{"compound": "Pt2TiO6", "space_group": "P2_12_12, orthorhombic", "system": "(110) face", "method": "r2SCAN+U", "E_vac − E_F [eV]": 6.94}
{"compound": "Zr2Al5Si", "space_group": "P2_1/m, monoclinic", "system": "(11-1) face", "method": "r²SCAN", "E_vac − E_F [eV]": 4.36}
{"compound": "RuBe3", "space_group": "I4/mmm, tetragonal", "system": "(100) face", "method": "r²SCAN", "E_vac − E_F [eV]": 4.48}
{"compound": "Ta2VO6", "space_group": "P4_2/mnm, tetragonal", "system": "(110) face", "method": "r²SCAN", "E_vac − E_F [eV]": 4.25}
{"compound": "Ag2PdPtS4", "space_group": "Pbam, orthorhombic", "system": "(100) face", "method": "r²SCAN", "E_vac − E_F [eV]": 5.67}
{"compound": "Cs2CrTe2", "space_group": "Ibam", "system": "(110) surface", "method": "r²SCAN", "E_vac − E_F [eV]": 1.77}
{"compound": "BaPt3Zn2", "space_group": "P6/mmm, hexagonal", "system": "(10-11) face", "method": "r²SCAN", "E_vac − E_F [eV]": 3.97}
{"compound": "LiHf2Ta3P6", "space_group": "P6_3/mcm, hexagonal", "system": "(11-20) face", "method": "r²SCAN", "E_vac − E_F [eV]": 3.74}